DFT results

Ca2HfPt4Si3 (P-4m2) by r2SCAN meta-GGA → colour parameter L* 71, a* value 5, CIELAB b* (+ yellow, − blue) 0.00, CIELAB chroma C* 5
C6TaTi5 (C2/m, monoclinic) by r2SCAN meta-GGA → colour parameter L* 73, a* value 1, CIELAB b* (+ yellow, − blue) -1, CIELAB chroma C* 1
CaCoMnSi2 (I-4m2, tetragonal) by r2SCAN meta-GGA → colour parameter L* 75, a* value -2, CIELAB b* (+ yellow, − blue) 5, CIELAB chroma C* 5
AlPd3Zn2 (Cmmm, orthorhombic) by r2SCAN meta-GGA → colour parameter L* 81, a* value 7, CIELAB b* (+ yellow, − blue) 20, CIELAB chroma C* 21